DFT results

Crystal & Theory & Electronic permittivity by r2SCAN \\
\hline
chalcopyrite-type CuPN₂ & r2SCAN & 6.07 \\